| Formula | Symmetry | Functional | Result |
|---|---|---|---|
| CsGe₄(SeH)₃Se₇ | R3, No. 146 | r2SCAN+rVV10 | volume per atom 31.0 A^3/atom |
| SrZnSi | P6₃/mmc, No. 194 | HSE06 | formation enthalpy -0.45 eV/atom |
| Ag₃Pb₂Mg₂F₁₁ | P1̄, No. 2 | r2SCAN | computed direct band gap 1.88 eV |
| Li₄Zn₃BeN₄ | P4̄3m, No. 215 | HSE06 | computed bandgap 2.84 eV |